DFT results

r²SCAN+rVV10 with HSE06 band edges gives a BaSi2O5(100)/SiO2(110) (I-42d) stack a valence offset (film less substrate) of 0.548 eV and a conduction offset (film less substrate) of -0.599 eV.
r²SCAN+rVV10 with HSE06 band edges gives Pnma SrZrO3(010) on P-4m2 Ga2AsP(100) [zincblende (110)] a valence offset (film less substrate) of -2.87 eV and a conduction offset (film less substrate) of 0.669 eV.
r²SCAN+rVV10 with HSE06 band edges gives I-42d AgAlTe2(110) on I41/amd ZrSiO4(110) a valence offset (film less substrate) of 4.04 eV and a conduction offset (film less substrate) of -0.484 eV.
r²SCAN+rVV10 with HSE06 band edges gives an AlTaO4(010)/RuSi(110) stack a valence offset (film less substrate) of -4.17 eV and a conduction offset (film less substrate) of 0.118 eV.
r²SCAN+rVV10 with HSE06 band edges gives I-42d CuGaSe2(110) on Pn-3m SiC2N4(110) a valence offset (film less substrate) of 2.96 eV and a conduction offset (film less substrate) of -1.24 eV.
r²SCAN+rVV10 with HSE06 band edges gives Pnma SnS(100) on Pm-3m LaAlO3(110) a valence offset (film less substrate) of 2.93 eV and a conduction offset (film less substrate) of -0.707 eV.
r²SCAN+rVV10 with HSE06 band edges predicts that a ZnSe(100)/tetragonal ZrO2(001) stack has a valence offset (film less substrate) of 3.76 eV and a conduction offset (film less substrate) of 0.413 eV.
r²SCAN+rVV10 with HSE06 band edges gives F-43m GaN(110) on Pnnm In4Te3(010) a valence offset (film less substrate) of -1.54 eV and a conduction offset (film less substrate) of 0.998 eV.